With r²SCAN, we obtain for Sc5Mg2Ir2Au [P4/mbm] a bare conduction-electron plasma energy E_p of 2.62 eV, an unscreened plasma energy (minimum over polarisation directions) of 2.09 eV, a ħω of the lowest plasmon of 12.33 eV, a −Re(ε)/Im(ε) at a wavelength of 633 nm of 0.30, an α_s (opaque sample) of 41 % and a visible transmittance T_vis at a film thickness of 10 nm of 31 %.

Calculations on YPt7P2 [I4/mmm] with r²SCAN yield a formation enthalpy of -0.70 eV/atom.

Calculations on ZrCuZn3 [P21/m] with r²SCAN yield an electric field gradient V_zz at Zr of -2.35 ×10²¹ V/m², an asymmetry parameter η of the Zr EFG tensor of 0.91, a Zr NQCC (absolute value) of 10.0 MHz, a highest Zr NQR frequency of 2.68 MHz, an electric field gradient V_zz at Cu of 1.99 ×10²¹ V/m² and an asymmetry parameter η of the Cu EFG tensor of 0.04.

With HSE06, we obtain for C₄HClN₂S₂ [P2₁/c] a computed electronic band gap of 2.34 eV.

With r²SCAN, we obtain for LaRu2AsP [I4mm] an elastic stiffness constant C11 of 269 GPa, an elastic stiffness constant C12 of 107 GPa, an elastic stiffness constant C13 of 79.9 GPa, an elastic stiffness constant C33 of 113 GPa, an elastic stiffness constant C44 of 49.1 GPa and an elastic stiffness constant C66 of 123 GPa.

Calculations on Pd₃ScSr₂As₄ [P4̄m2] with r²SCAN yield a CIELAB lightness of 65, a redness (a*) of 0.00, a yellowness (b*) of -3 and a chroma (C*_ab) of 3.

Calculations on Ag2CdSnS4 [Pm] with r2SCAN+rVV10 yield an electric field gradient V_zz at Cd of 9.12 ×10²¹ V/m², an asymmetry parameter η of the Cd EFG tensor of 0.96, an electric field gradient V_zz at Sn of -11.6 ×10²¹ V/m² and an asymmetry parameter η of the Sn EFG tensor of 0.36.

With r²SCAN, we obtain for ScMgPt [Pnma] a g(E_F) of 0.48 per eV per atom.